{"compound": "wurtzite ZnS", "system": "-0.8% uniaxial deformation along [112̄0]", "expt.": "unstrained ZnS (2H, P63mc): band gap 3.91 eV (2 K, gap at Gamma)", "method": "GLLB-SC", "theoretical minimum direct band gap [eV]": 3.695}